Simulation summary

## reduced-density amorphous InGaZnO4 (ρ = 5.24 g cm⁻³), In atom (neighbours O at 2.12, 2.13, 2.14, 2.17 and 2.20 Å; nearest metal Zn at 3.12 Å; 5.33 Å from the defect) at an O vacancy (charge +1; the missing O was bonded to 1 Ga and 2 Zn; nearest metals Ga at 1.9 Å, Zn at 2.3 Å, Zn at 2.3 Å, Zn at 3.1 Å and In at 3.7 Å)
HSE06 on r2SCAN geometries results
remark: a learned potential made the glass; this form is never the stable one in HSE06
net s spin on the atom (in its PAW sphere): 0.005 electrons
net p spin on the atom (in its PAW sphere): 0.001 electrons
net d spin on the atom (in its PAW sphere): 0.001 electrons

## Ga2O3 in the amorphous phase, O atom (neighbours Ga at 1.88 Å (which has 5 O), Ga at 1.91 Å (4 O), Ga at 1.94 Å (5 O); 2.38 Å from the defect) at interstitial H (charge 0; as unbonded H; nearest metals Ga at 2.6 Å, Ga at 2.9 Å, Ga at 2.9 Å, Ga at 2.9 Å and Ga at 3.0 Å)
LAK on r2SCAN geometries results
remark: a learned potential made the glass; the structure isn't a minimum in HSE06; this form is never the stable one in HSE06
net s spin on the atom (in its PAW sphere): 0.003 electrons
net p spin on the atom (in its PAW sphere): 0.054 electrons

## amorphous oxide with a metal composition of In:Ga:Zn = 3:2:1, In atom (neighbours O at 2.04, 2.07, 2.07 and 2.08 Å; nearest metal Ga at 3.34 Å; 4.24 Å from the defect) at an O vacancy holding one H (charge 0; as H on metal; the missing O was bonded to 3 In; nearest metals In at 2.0 Å, In at 2.3 Å, In at 2.5 Å, In at 3.0 Å and In at 3.5 Å)
LAK on r2SCAN geometries results
remark: a learned potential made the glass; it may ionize in a larger cell; this form is never the stable one in HSE06
net s spin on the atom (in its PAW sphere): 0.002 electrons
net p spin on the atom (in its PAW sphere): 0.000 electrons
net d spin on the atom (in its PAW sphere): 0.000 electrons

## amorphous InZnO_x (In/Zn = 5/1), In atom (neighbours O at 2.08, 2.12, 2.19, 2.19, 2.22 and 2.29 Å; nearest metal In at 3.01 Å; 4.08 Å from the defect) at interstitial H (charge 0; as H on metal; nearest metals In at 2.0 Å, In at 2.1 Å, Zn at 3.1 Å, In at 3.2 Å and In at 3.5 Å)
LAK on r2SCAN geometries results
remark: a learned potential made the glass; the structure isn't a minimum in HSE06; this form is never the stable one in HSE06
net s spin on the atom (in its PAW sphere): -0.003 electrons
net p spin on the atom (in its PAW sphere): 0.000 electrons
net d spin on the atom (in its PAW sphere): 0.006 electrons

## amorphous Ga-Zn oxide (Ga:Zn = 1:1), O atom (neighbours Ga at 1.82 Å (which has 4 O), Ga at 1.89 Å (3 O), Ga at 1.93 Å (5 O); 2.98 Å from the defect) at an O vacancy holding one H (charge 0; as H on metal; the missing O was bonded to 2 Ga and 2 Zn; nearest metals Ga at 1.6 Å, Ga at 1.7 Å, Zn at 2.1 Å, Zn at 2.4 Å and Zn at 2.9 Å)
r2SCAN meta-GGA results
remark: a learned potential made the glass; this form is never the stable one in HSE06
net s spin on the atom (in its PAW sphere): 0.003 electrons
net p spin on the atom (in its PAW sphere): 0.039 electrons

## amorphous oxide with a metal composition of In:Ga:Zn = 1:1:2, Ga atom (neighbours O at 1.79, 1.82 and 1.84 Å; nearest metal Ga at 2.90 Å; 2.04 Å from the defect) at an O vacancy (charge +1; the missing O was bonded to 2 Ga and 1 Zn; nearest metals Ga at 1.6 Å, Ga at 2.0 Å, Zn at 2.3 Å, Zn at 3.5 Å and Ga at 3.6 Å)
r2SCAN meta-GGA results
remark: a learned potential made the glass; this form is never the stable one in HSE06
net s spin on the atom (in its PAW sphere): 0.009 electrons
net p spin on the atom (in its PAW sphere): 0.029 electrons
net d spin on the atom (in its PAW sphere): 0.013 electrons

## amorphous Ga-Zn oxide (Ga:Zn = 5:1), Ga atom (neighbours O at 1.88, 1.89, 1.90 and 2.10 Å; nearest metal Ga at 2.74 Å; 1.93 Å from the defect) with the most spin in its sphere at an O vacancy (charge +1; the missing O was bonded to 3 Ga and 1 Zn; nearest metals Ga at 1.6 Å, Ga at 1.9 Å, Zn at 2.6 Å, Ga at 2.8 Å and Ga at 3.6 Å)
HSE06 on r2SCAN geometries results
remark: a learned potential made the glass; this form is never the stable one in HSE06
net s spin on the atom (in its PAW sphere): 0.056 electrons
net p spin on the atom (in its PAW sphere): 0.082 electrons
net d spin on the atom (in its PAW sphere): 0.015 electrons

## amorphous GaZnO_x (Ga/Zn = 1/2), O atom (neighbours Ga at 1.85 Å (which has 4 O), Ga at 1.90 Å (3 O), Zn at 1.94 Å (5 O); 3.06 Å from the defect) at an O vacancy (charge +1; the missing O was bonded to 1 Ga and 3 Zn; nearest metals Ga at 2.0 Å, Zn at 2.2 Å, Zn at 2.3 Å, Zn at 2.7 Å and Zn at 3.3 Å)
r2SCAN meta-GGA results
remark: a learned potential made the glass; this form is never the stable one in HSE06
net s spin on the atom (in its PAW sphere): 0.007 electrons
net p spin on the atom (in its PAW sphere): 0.045 electrons

## amorphous oxide with a metal composition of In:Ga:Zn = 1:2:1, In atom (neighbours O at 2.13, 2.13, 2.21, 2.21, 2.27 and 2.32 Å; nearest metal Ga at 3.04 Å; 3.41 Å from the defect) at an O vacancy (charge +1; the missing O was bonded to 1 In, 1 Ga and 1 Zn; nearest metals Ga at 1.9 Å, Zn at 2.0 Å, In at 2.6 Å, In at 3.1 Å and Ga at 3.4 Å)
HSE06 on r2SCAN geometries results
remark: a learned potential made the glass; this form is never the stable one in HSE06
net s spin on the atom (in its PAW sphere): 0.002 electrons
net p spin on the atom (in its PAW sphere): 0.000 electrons
net d spin on the atom (in its PAW sphere): 0.000 electrons

## amorphous In-Ga-Zn oxide (In:Ga:Zn = 2:3:1), O atom (neighbours Ga at 1.85 Å (which has 4 O), Zn at 2.05 Å (5 O), In at 2.24 Å (6 O); 3.04 Å from the defect) at an O vacancy (charge +1; the missing O was bonded to 1 In and 2 Ga; nearest metals Ga at 1.7 Å, In at 2.1 Å, Ga at 2.3 Å, Ga at 3.2 Å and Ga at 3.7 Å)
r2SCAN meta-GGA results
remark: a learned potential made the glass; this form is never the stable one in HSE06
net s spin on the atom (in its PAW sphere): 0.006 electrons
net p spin on the atom (in its PAW sphere): 0.044 electrons

## amorphous InZnO_x (In/Zn = 1/3), In atom (neighbours O at 2.07, 2.10, 2.21, 2.21 and 2.27 Å; nearest metal Zn at 3.37 Å; 4.42 Å from the defect) at an O vacancy (charge +1; the missing O was bonded to 2 In and 2 Zn; nearest metals In at 1.8 Å, In at 2.3 Å, Zn at 2.5 Å, Zn at 2.9 Å and Zn at 2.9 Å)
r2SCAN meta-GGA results
remark: a learned potential made the glass; it may ionize in a larger cell; this form is never the stable one in HSE06
net s spin on the atom (in its PAW sphere): 0.003 electrons
net p spin on the atom (in its PAW sphere): 0.000 electrons
net d spin on the atom (in its PAW sphere): 0.000 electrons

## amorphous oxide with a metal composition of In:Ga:Zn = 5:1:6, Ga atom (neighbours O at 1.81, 1.84 and 1.85 Å; nearest metal In at 2.83 Å; 1.6 Å from the defect) at an O vacancy (charge +1; the missing O was bonded to 2 In and 1 Ga; nearest metals Ga at 1.6 Å, In at 2.0 Å, Zn at 3.2 Å, Zn at 3.3 Å and In at 3.3 Å)
r2SCAN meta-GGA results
remark: a learned potential made the glass; this form is never the stable one in HSE06
net s spin on the atom (in its PAW sphere): 0.035 electrons
net p spin on the atom (in its PAW sphere): 0.077 electrons
net d spin on the atom (in its PAW sphere): 0.016 electrons

## amorphous oxide with a metal composition of In:Ga:Zn = 1:3:2, Ga atom (neighbours O at 1.84, 1.84 and 1.89 Å; H at 1.97 Å; nearest metal Ga at 2.85 Å; 1.79 Å from the defect) at an O vacancy holding one H (charge 0; as H on metal; the missing O was bonded to 3 Ga; nearest metals Ga at 1.8 Å, Ga at 1.8 Å, Ga at 2.0 Å, Ga at 3.5 Å and Zn at 3.5 Å)
LAK on r2SCAN geometries results
remark: a learned potential made the glass; it may ionize in a larger cell; this form is never the stable one in HSE06
net s spin on the atom (in its PAW sphere): 0.031 electrons
net p spin on the atom (in its PAW sphere): 0.033 electrons
net d spin on the atom (in its PAW sphere): 0.013 electrons